DFT results

cubic cadmium telluride, substitutional Na on the Cd site (Na_Cd), charge -1, atom: Te with 3 Cd at 2.79 Å and 1 Na at 2.95 Å, 2.9 Å from the defect | DFT (r2SCAN) | Bader charge of Te (ground state) -0.72 e | change in the Bader charge of Te (from the perfect crystal) -0.11 e